Sn2S3Se in Ima2, Fe substituting for Sn (next to 5 S and 1 Se), 1 in 8 | PBE | calculated HOMO-LUMO gap 0.000 eV
Hf3ZrS5Se3 in Pm, neutral S vacancy (site 4 of 5), 24-atom cell | PBE+D3(BJ) (remark: doubtful: the moment doesn't fit the electron count, so bands are partly filled on this k-mesh) | calculated HOMO-LUMO gap 0.000 eV
Pb<sub>3</sub>Sn<sub>2</sub>S<sub>5</sub> in C2/m, no. 12 | PBEsol | calculated HOMO-LUMO gap 0.024 eV
Ga<sub>2</sub>Al<sub>2</sub>SbPAs<sub>2</sub> in Fmm2, no. 42, neutral Ga-site vacancy (VGa), 32-atom cell | HSE06 | calculated HOMO-LUMO gap 0.000 eV
ordered Hf<sub>0.75</sub>Zr<sub>0.25</sub>S<sub>2</sub> in P-3m1, no. 164, neutral interstitial H atom (H<sub>i</sub>), 36-atom cell | PBE | calculated HOMO-LUMO gap 0.000 eV
PbSe in I4/mmm, no. 139, Au on the Pb site (AuPb), under +1% of biaxial strain in the (001) plane, 12.5% Au | PBEsol | calculated HOMO-LUMO gap 0.000 eV
SrSnS<sub>3</sub> in Pnma, no. 62, In on the Sn site (InSn), 12.5% In | PBEsol | calculated HOMO-LUMO gap 0.000 eV
wurtzite InN in P63mc, O substituting for N, 25% O | MS2 | calculated HOMO-LUMO gap 0.000 eV
WMoO6 in Pc, V substituting for W, 1 in 4 | r²SCAN+rVV10 | calculated HOMO-LUMO gap 0.000 eV
GeSi3 in C2, neutral F interstitial, 24-atom cell | HSEsol (remark: doubtful: the step to a band edge, which was taken from another method's bands, may not hold here) | calculated HOMO-LUMO gap 0.000 eV
In3As2Sb in P3m1, S substituting for Sb, 1 in 4 | r2SCAN | calculated HOMO-LUMO gap 0.000 eV
ordered Ta<sub>0.25</sub>Nb<sub>0.75</sub>Sb in Pmm2, no. 25, neutral Nb on the Ta site (NbTa), 32-atom cell | HSE06 | calculated HOMO-LUMO gap 0.000 eV
ordered In<sub>0.5</sub>Ga<sub>0.5</sub>Sb in P3m1, no. 156, Zn on the In site (ZnIn), 1 in 9 | r2SCAN | calculated HOMO-LUMO gap 0.000 eV
Ga<sub>2</sub>NP in P3m1, no. 156, neutral Ga-site vacancy (VGa) (next to 4 N), 32-atom cell | r2SCAN (remark: doubtful: the moment doesn't fit the electron count, so bands are partly filled on this k-mesh) | calculated HOMO-LUMO gap 0.000 eV
ordered Sn<sub>0.125</sub>Ge<sub>0.875</sub> in Cm, no. 8, As on the Sn site (AsSn), 1 in 4 | LDA | calculated HOMO-LUMO gap 0.000 eV
ordered In<sub>0.5</sub>Al<sub>1.5</sub>O<sub>3</sub> in R3, no. 146, N on the O site (NO) (3-fold site), 16.7% N | PBE0 | calculated HOMO-LUMO gap 3.259 eV | total magnetic moment per cell 1 μ_B | largest atomic spin magnetic moment 0.560 μ_B